Computed values

crystal & symmetry & system & functional & remark & result \\
\hline
anatase TiO2 & - & (101) film at +2% biaxial strain, space group C2/m & HSE06 on r2SCAN+rVV10 geometries & not checked against measurements & computed VBM–CBM gap 3.71 eV \\
gaseous SiEtCl⁻ & - & doublet, anion of: chloro(ethyl)silicon & ωB97X-D3(BJ) & - & distance from the silicon centre to a ligand carbon atom 1.944 Å; Si–Cl distance 2.247 Å; θ(C–Si–Cl) 95 degrees \\
SiC & F$\bar{4}$3m & C vacancy in the core of the C-core 90° Lomer dislocation, Burgers vector 1/2⟨110⟩, line along ⟨110⟩, glide plane (001), core structure: 5/7 ring, one defect per 12.3 Å of line & HSE06 on r2SCAN geometries & the same calculation in r2SCAN missed its lab check in Si; the crystal between the cell's cores is strongly sheared & defect–dislocation binding energy at E$_F$ = E$_V$ + 0.34 eV, positive for attraction 1.46 eV; defect–dislocation binding energy at E$_F$ = E$_V$ + 2.18 eV, positive for attraction 2.14 eV \\
Cu & Fm$\bar{3}$m & Zr replacing Cu at the peak of the γ-surface path for a 1/2[1$\bar{1}$0] displacement on (110) & RPBE on r2SCAN geometries & not checked against measurements; the reference site may not be converged & E$_{seg}$ at the site nearest the fault plane, negative for binding -0.265 eV \\
gaseous Cu(dmap)2 & - & name: bis(1-dimethylamino-2-propoxo)copper & B2GP-PLYP-D3(BJ)//ωB97X-D3(BJ) & not checked against measurements & vertical IP 6.32 eV; IP_ad 6.02 eV; EA (adiabatic, to the rearranged anion) 1.43 eV \\
N$_2$H$_4$* on Ru(10$\bar{1}$1) & - & - & rev-vdW-DF2 & - & d$_{min}$(N–Ru), adsorbate N to surface Ru 2.20 Å; adsorbate N–H bond length 1.03 Å; r(N–N) within the adsorbate 1.46 Å \\
gaseous Ti(SiClF2)Cl3 & - & - & ωB97X-D3(BJ) & - & molecular dipole moment 2.11 D \\
ThCr2Si2-type SrPd$_2$Sb$_2$ & - & structure optimized with r2SCAN & PBEsol + Boltzmann transport with a constant mean free path & the same calculation in r2SCAN missed its lab check & ordinary Hall coefficient for B ∥ a and ω$_{cτ}$ ≪ 1 at 295 K (R$_H$ < 0 for electrons) 1.54 ×10⁻¹⁰ m³/C; low-field ordinary Hall coefficient R$_H$ at 295 K for B ∥ c -1.00 ×10⁻¹⁰ m³/C; ordinary R$_H$ at 295 K (low-field limit, directional average, negative if electron-like) 0.693 ×10⁻¹⁰ m³/C \\